DFT results

With DFT-HSE06, we obtain for Zn and Ge co-doped wurtzite AlN (25% and 25% of cation sites, respectively) (cell and ions relaxed to zero stress, one Al₂₄Zn₁₂Ge₁₂N₄₈ SQS cell, single ferroelectric domain) (remark: the same calculation in r2SCAN+rVV10 missed its lab check) a piezoelectric charge constant d33 of 3.4 pm/V, a piezoelectric charge constant d31 of -1.6 pm/V, a piezoelectric charge constant d15 of -3.1 pm/V and a clamped-film piezoelectric coefficient d33,f along c of 2.58 pm/V.

With r2SCAN+rVV10, we obtain for wurtzite Al₀.₇₅Sc₀.₂₅N in which Be replaces 6.25% of the cations and 2.08% of the N sites are left vacant for charge compensation (cell and ions relaxed to zero stress, one Al₃₃Sc₁₂Be₃N₄₇ SQS cell, single ferroelectric domain) (remark: this method missed its lab check) a piezoelectric charge constant d33 of 13.8 pm/V, a piezoelectric charge constant d31 of -5.2 pm/V, a piezoelectric charge constant d15 of -2.5 pm/V and a clamped-film piezoelectric coefficient d33,f along c of 8.65 pm/V.

Calculations on polar orthorhombic ZrO₂ (space group Pca2_1) with 6.25% of the cations replaced by Ta and 3.12% of the anions replaced by N (stress-free, one Zr₃₀Ta₂O₆₂N₂ SQS, monodomain, 1 = long axis, 3 = polarization direction with fluorite as the nonpolar reference) with DFT (LDA) (remark: not checked against measurements) yield a piezoelectric charge constant d33 of -2.9 pm/V, a piezoelectric charge constant d31 of -1.2 pm/V, a piezoelectric charge constant d32 of -2.9 pm/V, a piezoelectric charge constant d15 of -2.6 pm/V, a piezoelectric charge constant d24 of 9.4 pm/V and a clamped-film piezoelectric coefficient d33,f along c of -4.38 pm/V.

With DFT-HSE06, we obtain for polar orthorhombic Hf₀.₅Zr₀.₅O₂ with Sn substituting for 6.25% of the cations (stress-free, one Hf₁₅Zr₁₅Sn₂O₆₄ SQS, monodomain, 1 = long axis, 3 = polarization direction with fluorite as the nonpolar reference) (remark: not checked against measurements) a piezoelectric charge constant d33 of -2.8 pm/V, a piezoelectric charge constant d31 of -8.5 pm/V, a piezoelectric charge constant d32 of -1.6 pm/V, a piezoelectric charge constant d15 of -6.2 pm/V, a piezoelectric charge constant d24 of 5.0 pm/V and a clamped-film piezoelectric coefficient d33,f along c of -4.75 pm/V.

Calculations on silicon-doped Pca2_1 HfO₂ (6.25% of cation sites) with the dopants filling neighbouring cation planes perpendicular to the polar c axis successively (stress-free Hf₃₀Si₂O₆₄ cell, monodomain, 1 = long axis, 3 = polarization direction with fluorite as the nonpolar reference) with r2SCAN+rVV10 (remark: not checked against measurements; uncertain, as one strain is very soft) yield a piezoelectric charge constant d33 of -1.9 pm/V, a piezoelectric charge constant d31 of -5.0 pm/V, a piezoelectric charge constant d32 of -0.9 pm/V, a piezoelectric charge constant d15 of -5.7 pm/V and a piezoelectric charge constant d24 of 6.3 pm/V.

Calculations on polar orthorhombic (Pca21) ZrO2 with Fe on 18.8% of the cation sites and compensating vacancies on 4.69% of the O sites (stress-free, one quasi-random Zr26Fe6O61 cell, single domain, axis 1 the long one and 3 along the polarization as counted from fluorite) with DFT-r2SCAN (remark: not checked against measurements) yield a piezoelectric charge constant d33 of -5.4 pm/V, a piezoelectric charge constant d31 of -8.6 pm/V, a piezoelectric charge constant d32 of -3.3 pm/V, a piezoelectric charge constant d15 of -9.9 pm/V, a piezoelectric charge constant d24 of 10.0 pm/V and a clamped-film piezoelectric coefficient d33,f along c of -7.78 pm/V.

Calculations on wurtzite AlN with Si on 4.17% of the cation sites and C on 4.17% of the anion sites (cell and ions relaxed to zero stress, one Al₄₆Si₂C₂N₄₆ SQS cell, single ferroelectric domain) with DFT-r2SCAN (remark: the same calculation in r2SCAN+rVV10 missed its lab check) yield a piezoelectric charge constant d33 of 4.9 pm/V, a piezoelectric charge constant d31 of -2.0 pm/V, a piezoelectric charge constant d15 of -2.3 pm/V and a clamped-film piezoelectric coefficient d33,f along c of 3.83 pm/V.

With DFT-r2SCAN, we obtain for Pca2₁ ZrO₂ with Ca on 3.12% and Ta on 6.25% of the cation sites (stress-free, one Zr₂₉Ta₂CaO₆₄ SQS, monodomain, 1 = long axis, 3 = polarization direction with fluorite as the nonpolar reference) (remark: not checked against measurements) a piezoelectric charge constant d33 of -1.8 pm/V, a piezoelectric charge constant d31 of -4.5 pm/V, a piezoelectric charge constant d32 of -2.8 pm/V, a piezoelectric charge constant d15 of -3.7 pm/V, a piezoelectric charge constant d24 of 9.1 pm/V and a clamped-film piezoelectric coefficient d33,f along c of -3.91 pm/V.

Calculations on wurtzite Al0.67Sc0.33N with In on 2.08% of the cation sites (stress-free, one quasi-random Al31Sc16InN48 cell, single domain) with DFT-r2SCAN (remark: the same calculation in r2SCAN+rVV10 missed its lab check) yield a piezoelectric charge constant d33 of 20.4 pm/V, a piezoelectric charge constant d31 of -7.4 pm/V, a piezoelectric charge constant d15 of -2.4 pm/V and a clamped-film piezoelectric coefficient d33,f along c of 11.23 pm/V.

With DFT-HSE06, we obtain for polar orthorhombic (Pca21) Hf0.5Zr0.5O2 with Se on 3.12% of the anion sites (stress-free, one Hf₁₆Zr₁₆O₆₂Se₂ SQS, monodomain, 1 = long axis, 3 = polarization direction with fluorite as the nonpolar reference) (remark: not checked against measurements) a piezoelectric charge constant d33 of -2.2 pm/V, a piezoelectric charge constant d31 of -2.3 pm/V, a piezoelectric charge constant d32 of -4.3 pm/V, a piezoelectric charge constant d15 of -4.0 pm/V, a piezoelectric charge constant d24 of 8.8 pm/V and a clamped-film piezoelectric coefficient d33,f along c of -4.33 pm/V.

Calculations on B and Lu co-doped wurtzite AlN (4.17% and 4.17% of cation sites, respectively) (cell and ions relaxed to zero stress, one Al₄₄B₂Lu₂N₄₈ SQS cell, single ferroelectric domain) with DFT-r2SCAN (remark: the same calculation in r2SCAN+rVV10 missed its lab check) yield a piezoelectric charge constant d33 of 5.3 pm/V, a piezoelectric charge constant d31 of -2.2 pm/V, a piezoelectric charge constant d15 of -2.3 pm/V and a clamped-film piezoelectric coefficient d33,f along c of 4.00 pm/V.

With DFT-r2SCAN, we obtain for Be and Sn co-doped wurtzite AlN (4.17% and 4.17% of cation sites, respectively) (cell and ions relaxed to zero stress, one Al₄₄Be₂Sn₂N₄₈ SQS cell, single ferroelectric domain) (remark: the same calculation in r2SCAN+rVV10 missed its lab check) a piezoelectric charge constant d33 of 5.0 pm/V, a piezoelectric charge constant d31 of -2.0 pm/V, a piezoelectric charge constant d15 of -2.4 pm/V and a clamped-film piezoelectric coefficient d33,f along c of 3.86 pm/V.

Calculations on indium-doped wurtzite Al₀.₇₅Sc₀.₂₅N (4.17% of cation sites) (cell and ions relaxed to zero stress, one Al₃₄Sc₁₂In₂N₄₈ SQS cell, single ferroelectric domain) with DFT-HSE06 (remark: the same calculation in r2SCAN+rVV10 missed its lab check) yield a piezoelectric charge constant d33 of 13.6 pm/V, a piezoelectric charge constant d31 of -5.2 pm/V, a piezoelectric charge constant d15 of -2.7 pm/V and a clamped-film piezoelectric coefficient d33,f along c of 8.44 pm/V.

Calculations on polar orthorhombic (Pca21) ZrO2 with Gd on 12.5% of the cation sites, Ge on 6.25% of the cation sites and compensating vacancies on 3.12% of the O sites (stress-free, one quasi-random Zr26Gd4Ge2O62 cell, single domain, axis 1 the long one and 3 along the polarization as counted from fluorite) with DFT-PBEsol (remark: not checked against measurements; the polar phase is strongly distorted; functionals disagree widely) yield a piezoelectric charge constant d33 of -3.7 pm/V and a clamped-film piezoelectric coefficient d33,f along c of -2.53 pm/V.

With DFT-r2SCAN, we obtain for wurtzite AlN with Zn on 25% of the cation sites and Ti on 25% of the cation sites (stress-free, one quasi-random Al24Zn12Ti12N48 cell, single domain) (remark: the same calculation in r2SCAN+rVV10 missed its lab check) a piezoelectric charge constant d33 of 8.7 pm/V, a piezoelectric charge constant d31 of -3.4 pm/V, a piezoelectric charge constant d15 of -2.2 pm/V and a clamped-film piezoelectric coefficient d33,f along c of 5.56 pm/V.

Calculations on polar orthorhombic ZrO₂ (space group Pca2_1) with 6.25% of the cations replaced by La and 3.12% of the anions replaced by F (stress-free, one Zr₃₀La₂O₆₂F₂ SQS, monodomain, 1 = long axis, 3 = polarization direction with fluorite as the nonpolar reference) with r2SCAN+rVV10 (remark: not checked against measurements) yield a piezoelectric charge constant d33 of -3.0 pm/V, a piezoelectric charge constant d31 of -3.3 pm/V, a piezoelectric charge constant d32 of -2.2 pm/V, a piezoelectric charge constant d15 of -3.3 pm/V, a piezoelectric charge constant d24 of 9.8 pm/V and a clamped-film piezoelectric coefficient d33,f along c of -4.80 pm/V.